We ran Boltzmann equation in r²SCAN+U on NaNi2O4 [Imma] and found that its share of the lattice thermal conductivity that is tunnelling between modes at 300 K by the Boltzmann equation in r2SCAN+U is 6.40 % and its mean width of the phonons, as a share of their frequency, in r2SCAN+U at 300 K is 2.3 %. When tetragonal Mg5V6O10F2 [P4/mmm, no. 123] is calculated with r²SCAN+U, the shear modulus is 98 GPa and the Young's modulus is 243 GPa. We ran r²SCAN+rVV10 on orthorhombic cadmium telluride CdTe2 [Pnnm, no. 58] and found that its bulk modulus is 45 GPa. We ran DFT (PBEsol) on orthorhombic HfTiCuGa2Al3 [Pmm2, no. 25] and found that its shear modulus is 81 GPa and its Young's modulus is 198 GPa.